Within r2SCAN, VSi (P2_13) is found to have a bulk resistivity at room temperature of 29.0 micro-ohm cm.
Within PBEsol, MgGeZn2S4 (Pmm2) is found to have a mean atomic volume of 24.5 Å^3/atom.
NiNbTi2 (Cmmm) was studied in HSEsol, where its density of states N(E) averaged over approximately EF ± 0.4 eV equals 0.806 states/eV per atom.
Within MACE-MPA-0 (machine-learned potential), Nb4MoC2N3 (P-6m2) is found to have a C44 of 99.16 GPa, a ν (Hill average) of 0.338, a polycrystalline longitudinal sound velocity of 8.442 km/s, a transverse acoustic velocity vT in polycrystalline form of 4.179 km/s and a Debye temperature derived from elastic moduli of 628.9 K.